DFT results

## (101̄4) surface of CoCl₂, reaction Co* + 2 Cl* + 2 H2O(g) → Co vacancy + Co(OH)2(g) + 2 HCl(g) at a top Co atom (originally bonded to 5 Cl), in-plane supercell area: 1.49 nm2
RPBE//r²SCAN+rVV10 results
remark: r2SCAN+rVV10 missed its lab check on which materials etch
overall reaction energy per atom removed: 2.46 eV